Relaxed structures from a DFT study of the reaction O-Zr(C5H5)(NMe2)2* + H2O → O-Zr(C5H5)(NMe2)(OH)* + HNMe2 (co-reactant's ligand exchange; following O-H* + ZrCp(NMe2)3 → O-Zr(C5H5)(NMe2)2* + HNMe2; the grafted Zr is bonded to two O and one OH of the surface) on hydroxylated monoclinic ZrO2(001), with 7.5 bridging OH per nm²

They can include metastable forms, forms that only their symmetry keeps from distorting, and reference structures, such as a clean host or a free molecule. Many lattices were held, and may come from another functional. Learned potentials proposed many of the starting structures, and made any amorphous part.

A slab (7 C, 27 H, 1 N, 73 O and 33 Zr atoms), relaxed in r2SCAN+rVV10 with the first 36 atoms held:
141
Lattice="10.2553 0 0 0 10.4642 0 0 0 30" pbc="T T F"
H 3.344 1.965 6.001
H 8.471 1.965 6.001
H 3.344 7.197 6
H 8.47 7.197 6.002
O 3.894 1.322 6.456
O 9.021 1.323 6.457
O 3.894 6.554 6.456
O 9.021 6.554 6.456
H 0.603 0.282 6.557
H 5.73 0.278 6.562
H 0.602 5.511 6.561
H 5.73 5.51 6.561
O 4.349 3.903 6.783
O 9.478 3.904 6.783
O 4.349 9.136 6.783
O 9.477 9.136 6.783
O 1.222 0.825 7.076
O 6.349 0.824 7.078
O 1.222 6.057 7.077
O 6.349 6.056 7.077
Zr 3.026 5.014 7.702
Zr 8.153 5.014 7.702
Zr 3.026 10.246 7.702
Zr 8.154 10.246 7.702
Zr 5.121 2.435 7.93
Zr 10.249 2.435 7.93
Zr 5.122 7.667 7.93
Zr 10.249 7.667 7.93
O 1.74 3.493 8.247
O 6.868 3.492 8.246
O 1.74 8.725 8.247
O 6.868 8.724 8.246
O 3.649 1.244 9.036
O 8.777 1.244 9.037
O 3.649 6.476 9.036
O 8.777 6.476 9.036
O 4.071 3.926 9.347
O 9.199 3.923 9.342
O 4.071 9.156 9.33
O 9.198 9.154 9.332
O 0.863 1.637 9.832
O 5.988 1.644 9.847
O 0.866 6.864 9.836
O 5.986 6.874 9.856
Zr 2.495 2.799 10.242
Zr 7.623 2.808 10.246
Zr 2.503 8.025 10.233
Zr 7.631 8.029 10.238
Zr 4.76 0.223 10.667
Zr 9.882 0.225 10.668
Zr 4.773 5.448 10.69
Zr 9.904 5.448 10.678
O 1.328 4.28 11.008
O 6.455 4.292 11.005
O 1.31 9.51 10.98
O 6.435 9.509 10.991
O 3.191 1.336 11.615
O 8.308 1.339 11.632
O 3.194 6.563 11.64
O 8.322 6.561 11.636
O 3.671 3.879 11.946
O 8.797 3.882 11.935
O 3.658 9.098 11.898
O 8.776 9.11 11.906
O 0.411 0.946 12.53
O 5.513 0.907 12.573
O 5.525 6.133 12.609
O 0.427 6.163 12.552
Zr 2.097 10.239 12.84
Zr 2.118 5 12.906
Zr 7.248 4.992 12.92
Zr 7.204 10.207 12.874
Zr 4.37 2.436 13.323
Zr 9.456 2.409 13.304
Zr 9.449 7.623 13.292
Zr 4.332 7.652 13.305
O 0.894 3.54 13.681
O 6.072 3.499 13.67
O 0.844 8.818 13.679
O 5.991 8.763 13.699
O 2.796 1.293 14.194
O 7.887 1.275 14.219
O 7.885 6.526 14.243
O 2.773 6.548 14.255
O 3.196 9.223 14.447
O 8.324 9.19 14.482
O 3.248 4.007 14.563
O 8.399 3.975 14.566
O 10.219 1.657 15.248
O 10.192 6.977 15.226
O 5.094 1.765 15.348
O 5.009 7.044 15.408
Zr 1.666 2.743 15.546
Zr 1.662 8.041 15.526
Zr 6.891 2.765 15.609
Zr 6.858 7.963 15.618
Zr 3.824 0.205 15.814
Zr 8.937 0.16 15.838
Zr 9.033 5.444 16.023
Zr 3.857 5.479 15.97
O 5.67 4.425 16.306
O 5.662 9.649 16.439
O 0.532 9.656 16.441
O 0.517 4.207 16.502
H 6.293 5.074 16.724
O 2.176 6.434 16.736
O 2.446 1.232 16.759
O 7.63 1.262 16.793
O 7.456 6.428 16.775
H 1.177 10.3 16.812
H 6.284 10.265 16.877
O 3.012 9.028 16.982
O 2.89 3.733 17.078
O 8.156 9.007 17.056
O 8.057 3.832 17.161
H 3.733 8.452 17.256
H 8.784 8.378 17.434
H 3.428 3.077 17.532
H 8.637 3.133 17.483
O 10.004 6.294 17.92
Zr 1.524 5.074 18.152
N 3.826 5.643 18.439
H 9.322 6.286 18.599
H 4.859 3.795 18.68
H 3.016 7.569 18.823
H 0.473 2.079 18.865
H 4.794 7.511 18.858
H 5.83 5.22 18.991
C 4.818 4.801 19.104
C 3.874 6.947 19.098
C 0.713 2.963 19.442
H 9.039 4.065 19.522
H 2.886 2.685 19.839
C 10.086 4.005 19.789
C 1.995 3.288 19.944
H 4.625 4.708 20.184
H 3.864 6.841 20.195
C 0.568 4.98 20.509
C 1.902 4.528 20.615
H 0.177 5.903 20.919
H 2.709 5.044 21.116

A slab (7 C, 27 H, 1 N, 73 O and 33 Zr atoms), relaxed in r2SCAN+rVV10 with the first 36 atoms held:
141
Lattice="10.2553 0 0 0 10.4642 0 0 0 30" pbc="T T F"
H 3.344 1.965 6.001
H 8.471 1.965 6.001
H 3.344 7.197 6
H 8.47 7.197 6.002
O 3.894 1.322 6.456
O 9.021 1.323 6.457
O 3.894 6.554 6.456
O 9.021 6.554 6.456
H 0.603 0.282 6.557
H 5.73 0.278 6.562
H 0.602 5.511 6.561
H 5.73 5.51 6.561
O 4.349 3.903 6.783
O 9.478 3.904 6.783
O 4.349 9.136 6.783
O 9.477 9.136 6.783
O 1.222 0.825 7.076
O 6.349 0.824 7.078
O 1.222 6.057 7.077
O 6.349 6.056 7.077
Zr 3.026 5.014 7.702
Zr 8.153 5.014 7.702
Zr 3.026 10.246 7.702
Zr 8.154 10.246 7.702
Zr 5.121 2.435 7.93
Zr 10.249 2.435 7.93
Zr 5.122 7.667 7.93
Zr 10.249 7.667 7.93
O 1.74 3.493 8.247
O 6.868 3.492 8.246
O 1.74 8.725 8.247
O 6.868 8.724 8.246
O 3.649 1.244 9.036
O 8.777 1.244 9.037
O 3.649 6.476 9.036
O 8.777 6.476 9.036
O 4.071 3.926 9.348
O 9.199 3.923 9.342
O 4.071 9.157 9.331
O 9.198 9.155 9.332
O 0.862 1.638 9.833
O 5.988 1.645 9.848
O 0.866 6.865 9.836
O 5.986 6.875 9.856
Zr 2.494 2.8 10.242
Zr 7.622 2.808 10.246
Zr 2.502 8.026 10.232
Zr 7.63 8.03 10.238
Zr 4.759 0.223 10.667
Zr 9.881 0.226 10.667
Zr 4.773 5.449 10.69
Zr 9.904 5.449 10.678
O 1.328 4.281 11.009
O 6.455 4.293 11.005
O 1.309 9.511 10.98
O 6.434 9.509 10.991
O 3.191 1.338 11.616
O 8.307 1.338 11.632
O 3.194 6.564 11.64
O 8.322 6.561 11.636
O 3.671 3.88 11.948
O 8.797 3.882 11.935
O 3.658 9.1 11.898
O 8.777 9.11 11.906
O 0.411 0.947 12.531
O 5.513 0.907 12.574
O 5.525 6.134 12.609
O 0.428 6.164 12.551
Zr 2.097 10.24 12.84
Zr 2.118 5 12.907
Zr 7.249 4.993 12.92
Zr 7.205 10.208 12.873
Zr 4.371 2.436 13.323
Zr 9.456 2.411 13.305
Zr 9.45 7.624 13.292
Zr 4.332 7.653 13.305
O 0.895 3.541 13.683
O 6.073 3.499 13.669
O 0.844 8.82 13.679
O 5.99 8.765 13.699
O 2.795 1.294 14.195
O 7.888 1.276 14.22
O 7.886 6.526 14.245
O 2.774 6.548 14.255
O 3.196 9.224 14.446
O 8.323 9.19 14.483
O 3.247 4.006 14.566
O 8.4 3.976 14.565
O 10.193 6.978 15.226
O 10.219 1.66 15.251
O 5.094 1.767 15.347
O 5.009 7.046 15.408
Zr 1.666 2.746 15.549
Zr 1.662 8.043 15.525
Zr 6.892 2.765 15.608
Zr 6.858 7.965 15.618
Zr 3.823 0.208 15.813
Zr 8.936 0.163 15.839
Zr 9.031 5.447 16.022
Zr 3.86 5.479 15.969
O 5.673 4.427 16.303
O 0.53 9.656 16.44
O 5.662 9.651 16.436
O 0.517 4.213 16.504
H 6.294 5.074 16.724
O 2.182 6.44 16.737
O 2.447 1.235 16.76
O 7.628 1.263 16.794
O 7.456 6.431 16.776
H 1.176 10.3 16.811
H 6.284 10.267 16.874
O 3.011 9.032 16.983
O 2.886 3.736 17.085
O 8.155 9.01 17.058
O 8.056 3.833 17.16
H 3.73 8.453 17.256
H 8.786 8.377 17.427
H 3.42 3.077 17.54
H 8.635 3.135 17.485
O 10.006 6.306 17.914
Zr 1.526 5.086 18.15
N 3.838 5.648 18.433
H 9.324 6.304 18.592
H 4.859 3.792 18.674
H 4.829 7.511 18.823
H 3.05 7.581 18.829
H 0.491 2.096 18.898
H 5.84 5.21 18.985
C 4.825 4.799 19.097
C 3.91 6.955 19.085
C 0.724 2.989 19.464
H 9.042 4.08 19.526
C 10.089 4.03 19.795
H 2.897 2.731 19.872
C 2.001 3.328 19.966
H 4.632 4.708 20.177
H 3.924 6.854 20.182
C 0.562 5.017 20.506
C 1.899 4.576 20.622
H 0.164 5.942 20.904
H 2.701 5.105 21.117

A slab (7 C, 27 H, 1 N, 73 O and 33 Zr atoms), relaxed in r2SCAN+rVV10 with the first 36 atoms held:
141
Lattice="10.2553 0 0 0 10.4642 0 0 0 30" pbc="T T F"
H 3.344 1.965 6.001
H 8.471 1.965 6.001
H 3.344 7.197 6
H 8.47 7.197 6.002
O 3.894 1.322 6.456
O 9.021 1.323 6.457
O 3.894 6.554 6.456
O 9.021 6.554 6.456
H 0.603 0.282 6.557
H 5.73 0.278 6.562
H 0.602 5.511 6.561
H 5.73 5.51 6.561
O 4.349 3.903 6.783
O 9.478 3.904 6.783
O 4.349 9.136 6.783
O 9.477 9.136 6.783
O 1.222 0.825 7.076
O 6.349 0.824 7.078
O 1.222 6.057 7.077
O 6.349 6.056 7.077
Zr 3.026 5.014 7.702
Zr 8.153 5.014 7.702
Zr 3.026 10.246 7.702
Zr 8.154 10.246 7.702
Zr 5.121 2.435 7.93
Zr 10.249 2.435 7.93
Zr 5.122 7.667 7.93
Zr 10.249 7.667 7.93
O 1.74 3.493 8.247
O 6.868 3.492 8.246
O 1.74 8.725 8.247
O 6.868 8.724 8.246
O 3.649 1.244 9.036
O 8.777 1.244 9.037
O 3.649 6.476 9.036
O 8.777 6.476 9.036
O 4.073 3.925 9.345
O 9.195 3.924 9.345
O 4.07 9.157 9.334
O 9.2 9.155 9.333
O 0.866 1.636 9.837
O 5.987 1.645 9.844
O 0.863 6.865 9.841
O 5.988 6.873 9.853
Zr 2.502 2.795 10.241
Zr 7.62 2.806 10.249
Zr 2.5 8.027 10.234
Zr 7.632 8.031 10.24
Zr 4.759 0.223 10.669
Zr 9.889 0.225 10.67
Zr 4.778 5.448 10.689
Zr 9.89 5.452 10.676
O 1.317 4.276 11.001
O 6.454 4.285 11.016
O 1.309 9.507 10.992
O 6.445 9.519 10.984
O 3.193 1.335 11.619
O 8.314 1.338 11.63
O 3.196 6.567 11.634
O 8.322 6.564 11.632
O 3.667 3.876 11.937
O 8.795 3.884 11.946
O 3.657 9.112 11.907
O 8.791 9.102 11.909
O 0.402 0.932 12.553
O 5.532 0.923 12.564
O 5.53 6.141 12.599
O 0.416 6.157 12.561
Zr 2.092 4.984 12.876
Zr 7.257 5.003 12.933
Zr 2.087 10.225 12.87
Zr 7.225 10.22 12.865
Zr 4.37 2.421 13.317
Zr 9.462 2.421 13.321
Zr 9.467 7.639 13.309
Zr 4.337 7.66 13.291
O 0.889 3.542 13.691
O 6.041 3.546 13.704
O 0.878 8.778 13.704
O 5.999 8.774 13.666
O 2.798 1.28 14.197
O 7.889 1.294 14.223
O 2.755 6.524 14.232
O 7.919 6.548 14.231
O 3.22 3.967 14.532
O 3.21 9.201 14.486
O 8.337 9.209 14.468
O 8.39 3.999 14.586
O 10.226 1.69 15.272
O 5.093 1.77 15.34
O 5.014 7.028 15.335
O 10.216 6.997 15.34
Zr 1.661 2.784 15.598
Zr 6.883 2.797 15.626
Zr 1.719 7.996 15.593
Zr 6.845 7.971 15.574
Zr 3.819 0.222 15.824
Zr 8.935 0.181 15.834
Zr 3.828 5.446 15.822
Zr 9.051 5.464 16.093
O 5.629 4.44 16.399
O 5.636 9.646 16.41
O 0.549 9.672 16.395
O 0.543 4.255 16.505
H 6.27 5.115 16.746
O 7.421 6.443 16.73
O 2.481 1.307 16.767
O 7.629 1.283 16.788
O 2.379 6.403 16.818
H 1.171 10.295 16.825
H 6.262 10.229 16.881
O 8.095 9.039 17.016
O 2.998 9.058 17.058
O 8.063 3.833 17.162
O 3.019 3.897 17.169
H 8.653 8.383 17.448
H 3.712 8.484 17.358
H 8.609 3.129 17.53
H 3.627 3.24 17.525
H 1.018 7.795 18.186
H 0.271 1.78 18.317
Zr 1.404 4.843 18.411
N 9.847 6.192 18.396
H 9.675 8.317 18.733
C 0.157 7.503 18.784
H 8.093 5.159 19.025
H 2.967 6.772 19.011
C 0.612 2.465 19.082
H 2.779 2.009 19.174
H 8.006 6.903 19.166
C 8.675 6.04 19.28
C 1.946 2.588 19.544
O 2.651 5.99 19.476
H 9.005 3.498 19.714
C 10.071 3.368 19.812
H 0.493 7.485 19.831
H 8.974 5.993 20.336
C 1.968 3.559 20.564
C 0.659 4.06 20.718
H 2.846 3.923 21.077
H 0.359 4.839 21.404
